First-principles data

## tetragonal Ti$_{2}$CoPt$_{2}$CuAl$_{2}$ (space group P-4m2, #115)
PBEsol results
remark: not the ground state
density of states within about 0.2 eV of the Fermi level: 0.550 states/eV per atom
spin polarisation near the Fermi level: -14.53 %
largest spin moment on one atom: 1.377 μB

## Na2HfCl4Br2 (space group C2/m)
r2SCAN results
volume: 29.2 Å³ per atom

## CuNbO3 (space group P21/c)
WC results
remark: doubtful: it includes the strain energy of another functional's geometry
formation energy: -1.96 eV per atom

## cubic Gd$_{3}$Al$_{5}$O$_{12}$ (space group Ia-3d, #230)
PBEsol results
shear modulus (Hill average): 101.5 GPa
Young's modulus (Hill average): 256.0 GPa
elastic constant C11: 315.4 GPa
elastic constant C12: 109.7 GPa
elastic constant C44: 100.7 GPa
largest spin moment on one atom: 6.872 μB

## LiFe2B2 (space group I4/mmm), on the lattice of MgFe2B2
PBEsol+DMFT results
largest lasting moment of a d shell in the paramagnet: 0.954 μB
largest instantaneous moment of a d shell: 1.957 μB
mass enhancement of the quasiparticles: 2.398

## tetragonal Ba$_{2}$Cu$_{2}$NiO$_{2}$Se$_{2}$ (space group I4/mmm, #139)
MS1 results
net magnetic moment: 0.04 μB per atom

## tetragonal UPtGa$_{5}$ (space group P4/mmm, #123)
r2SCAN results
remark: not the ground state
volume: 18.1 Å³ per atom

## orthorhombic AgSbS$_{2}$ (space group Pnma, #62), -0.5% biaxial strain in the (010) plane
HSE06 results
longest distance from Ag to its first shell of neighbours: 2.606 Å
strain normal to the (010) plane: 0.311 %